Simulation summary

## AsTe2 [C2/m]
r2SCAN+rVV10 results
E_form: 0.05 eV/atom